Computed values

Q: What does r2SCAN+rVV10 give for NbPd3(001) with a δ-NbN(100) overlayer?
A: The work per unit area to separate the interface into two free surfaces is 3.10 J m-2, the minimum atom–atom distance between film and substrate is 2.07 angstrom and the contact potential difference (CPD) is -1.50 eV.

Task: estimate the r2SCAN+rVV10 result for ZnSiAs2(110) with a TaIr3(110) overlayer (remark: this method failed a lab check: work of separation).
Answer: work per unit area to separate the interface into two free surfaces 3.67 J m-2

Task: estimate the r2SCAN result for the WC/BAs(001) interface.
Answer: interfacial energy σ 2.76 J m-2

Task: estimate the r2SCAN+rVV10 result for AlGaN2(010) [wurtzite (10-10)] with a TiB2(0001) overlayer (remark: this method failed a lab check: work of separation).
Answer: work per unit area to separate the interface into two free surfaces 4.12 J m-2

Q: What does r2SCAN+rVV10 with HSE06 band edges give for rhombohedral Al2O3(0001)/rhombohedral MoS2(0001)?
A: The valence-band edge of the film above that of the substrate is -1.64 eV and the conduction-band edge of the film above that of the substrate is 5.14 eV.

Q: What does r2SCAN+rVV10 with HSE06 band edges give for MgAl2O4(100)/tetragonal ZrO2(001)?
A: The valence-band edge of the film above that of the substrate is -0.943 eV and the conduction-band edge of the film above that of the substrate is 0.635 eV.

Q: What does r2SCAN give for Co8N [Fm-3m, #225]?
A: The heat of formation is 0.08 eV per atom.

Task: estimate the r2SCAN+rVV10 result for monoclinic BiVO4(11-1) with a CaWO4(101) overlayer, fit 2.
Answer: work per unit area to separate the interface into two free surfaces 1.50 J m-2, minimum atom–atom distance between film and substrate 2.43 angstrom and interface dipole barrier -0.761 eV

Q: What does r2SCAN+rVV10 with HSE06 band edges give for Co2AlSi2(0001)/AlN(10-10) (remark: this method failed a lab check: a barrier's change between two metals on one substrate)?
A: The φ_Bn is 2.61 eV and the φ_Bp is 3.04 eV.

Q: What does r2SCAN+rVV10 with HSE06 band edges give for Al(100)/CaPtO3(011) (remark: this method failed a lab check: a barrier's change between two metals on one substrate)?
A: The φ_Bn is 1.57 eV and the φ_Bp is 1.54 eV.

Q: What does r2SCAN+rVV10 with HSE06 band edges give for Hf2S(10-12)/SrTe(100) (remark: this method failed a lab check: a barrier's change between two metals on one substrate)?
A: The φ_Bn is 0.0524 eV and the φ_Bp is 2.15 eV.

Q: What does an estimate of the branch point (r2SCAN+rVV10) give for Hg4Al6Te13 [I-43m, #217]?
A: The charge neutrality level above the VBM is 0.74 eV.

Q: What does DD-r2SCANH with spin-orbit coupling give for Hf2SnO6 [P4_2/mnm, #136]?
A: The calculated E_g is 5.74 eV.

Task: estimate the r2SCAN+rVV10 with HSE06 band edges result for a MoTeS/WS2 van der Waals heterostructure (remark: this method failed a lab check: barrier for holes).
Answer: valence-band edge of the bottom layer above that of the top layer 0.370 eV

Q: What does r2SCAN+rVV10 with HSE06 band edges give for MgS(100)/SrSnO3(010)?
A: The valence-band edge of the film above that of the substrate is 1.02 eV and the conduction-band edge of the film above that of the substrate is 1.28 eV.

Task: estimate the PBEsol result for the (113) surface of Mg2Pd5P2 [P4/mmm].
Answer: work function Φ 4.55 eV

Q: What does r2SCAN+rVV10 give for BiOF(001) with a WO3(001) overlayer?
A: The work per unit area to separate the interface into two free surfaces is 0.277 J m-2, the minimum atom–atom distance between film and substrate is 2.67 angstrom and the interface dipole barrier is -0.0942 eV.

Q: What does r2SCAN+rVV10 give for PdCoO2(0001) with a Na(111) overlayer, fit 4?
A: The work per unit area to separate the interface into two free surfaces is 3.71 J m-2, the minimum atom–atom distance between film and substrate is 2.13 angstrom and the contact potential difference (CPD) is -5.24 eV.

Task: estimate the r2SCAN+rVV10 result for Cr(110)/rhombohedral trifluoride-type AlF3(11−20).
Answer: equilibrium interfacial distance d_0 1.74 angstrom

Q: What does r2SCAN+rVV10 with HSE06 band edges give for LiF(100)/tetragonal PbTiO3(100)?
A: The valence-band edge of the film above that of the substrate is -3.80 eV and the conduction-band edge of the film above that of the substrate is 5.20 eV.

Q: What does r2SCAN+rVV10 with HSE06 band edges give for hexagonal MoTe2(0001)/GeSe(100)?
A: The valence-band edge of the film above that of the substrate is -0.243 eV and the conduction-band edge of the film above that of the substrate is -0.366 eV.

Task: estimate the HSE06 + spin-orbit coupling result for the InxGa1−xAs (x = 0.4375)/In0.4375Al0.5Ga0.0625As0.875Sb0.125 heterojunction, (001) orientation, at the in-plane lattice constant of InP.
Answer: conduction-band edge of the second layer above that of the first layer 0.526 eV, valence-band edge of the first layer above that of the second layer 0.0915 eV, calculated bandgap of the first layer 0.627 eV and calculated bandgap of the second layer 1.25 eV

Task: estimate the r2SCAN+rVV10 with HSE06 band edges result for Fm-3m CaTe(100) on Pca21 ZrO2(100).
Answer: valence-band edge of the film above that of the substrate 3.43 eV and conduction-band edge of the film above that of the substrate -0.0484 eV

Task: estimate the r2SCAN+rVV10 with HSE06 band edges result for GaP(110)/hexagonal CuAlO2(10-10).
Answer: valence-band edge of the film above that of the substrate 0.825 eV and conduction-band edge of the film above that of the substrate -0.466 eV